crystal; space group; system; method; result
tetragonal ScNbCo2; P4/mmm; (1 1 0) slab, thickness t = 4.3 Å; r²SCAN; net magnetization 0.09 μB per atom
tetragonal PbCdZn2Se4; I-4; (1 0 0) slab, thickness t = 9.2 Å; HISS; electron affinity 3.26 eV